crystal  system  method  length of the O-H bond being cleaved [angstrom]  order of the breaking oxygen-hydrogen bond from Mayer analysis  r(Rh–O) for the bond being formed [angstrom]  Rh–O Mayer bond order (forming bond)  r(Rh–H) for the bond being formed [angstrom]  Rh–H Mayer bond order (forming bond)
transition state of the gas-phase oxidative addition Rh(EtCp)(CO) + CH3OH → RhH(CH3O)(EtCp)(CO)  reaction path with spin multiplicity 1  ωB97X-D3(BJ)  1.44  0.30  2.07  0.46  1.57  0.64